Calculations on FeInSi2 (space group Cmcm) with DFT (r2SCAN) yield a cell volume per atom of 14.8 Å3/atom.
With DFT-PBEsol, we obtain for CsPbI3 (space group Cmcm) (remark: doubtful) a hole effective mass m_h* harmonically averaged over directions of 0.495 m_e.
Calculations on ScSn2TaO6 (space group Fm-3m) with DFT (r2SCAN) yield an E_f of -2.42 eV per atom.
Calculations on Zr4AuAsO2 (space group P-6m2) with MACE-MPA-0 (machine-learned potential) yield a bulk modulus K of 162 GPa.
Calculations on 4H-ZnS (space group P63mc) (+1% (11-20) biaxial strain, out-of-plane dimension fixed) with PET-MAD-S 1.6 (machine-learned potential) yield a strain energy of 2.141 meV per atom and an average in-plane stress (σ_xx + σ_yy)/2 (tensile > 0) of 1.705 GPa.
With TPSS, we obtain for RbLiWO4 (space group P63) a cell volume per atom of 19.1 Å3/atom.
Calculations on Nb15In (space group Pm-3m) ([001]–[110] shear strain: +3%) with PET-OMat-S (machine-learned potential) yield a strain energy of 0.465 meV per atom and a shear stress τ of 0.329 GPa.
With DFT (r2SCAN), we obtain for MnNi3Ga2 (space group P-3m1) (uud state) a net magnetic moment μ of 0.25 Bohr magnetons per atom.
Calculations on MnRhNiGa (space group Pmmm) with SevenNet-0 (machine-learned potential) yield a wavenumber of the lowest-lying optical phonon at the Brillouin zone centre (negative if imaginary) of 90.05 cm-1.
With DFT-PBEsol, we obtain for MnFe2Pd2Ni7 (space group Pmm2) a longest Pd bond length in the first coordination shell of 2.586 Å.
Calculations on Mn8Ge (space group I4/mmm) with DFT (r2SCAN) yield a mean density of states in a window of roughly ±0.2 eV centred on E_F of 1.083 states/eV per atom.
With HSE12, we obtain for Zr4GaSi (space group I422) a second-order elastic constant C33 of 251.1 GPa, a second-order elastic constant C44 of 104.2 GPa, a Hill-averaged Poisson ratio of 0.215, a longitudinal wave speed c_L in a polycrystal of 6.097 km/s, a polycrystalline transverse sound velocity of 3.674 km/s and a Debye temperature (elastic) of 446.9 K.